Computed values

According to hybrid DFT (HSE06), a zirconium–oxygen divacancy (V_Zr–V_O) in baddeleyite (ZrO2) (charge -3, spin 1/2, on the O site with 3 Zr at a mean 2.09 Å, about C1 symmetry, nucleus: Zr with 6 O at 2.05 to 2.27 Å, 3.43 Å from the atom with the most spin) (remark: hardly checked against measurements for such a metal; much of the isotropic part may be the PAW potential's error; the isotropic part is numerically unsure by about 3 MHz; the orbital term is left out, and may be large; the isotropic part lacks core polarization) has a smallest-magnitude principal value of the ⁹¹Zr hyperfine tensor of -38.3 MHz, an intermediate-magnitude principal value of the ⁹¹Zr hyperfine tensor of -50.4 MHz and an A(⁹¹Zr) principal value (largest in magnitude) of -81.4 MHz.